crystal  space group  method  remark  electron effective mass [m_e]
cubic ordered Al0.75Ga0.25P  P-43m, cubic  PBE  doubtful  0.42
monoclinic ordered GeS0.5Se0.5  P2_1/m, monoclinic  SCAN  -  0.26